Crystal, Symmetry, Method, Largest spin moment on one atom [μB]
CrTl2O3, Cmcm, r2SCAN meta-GGA, 2.020